Task: estimate the SCAN+rVV10 result for AlSb (space group No. 136) (-0.5% uniaxial strain along [110]).
Answer: total energy per atom referenced to zero strain 0.133 meV/atom and uniaxial stress (tension positive) -0.267 GPa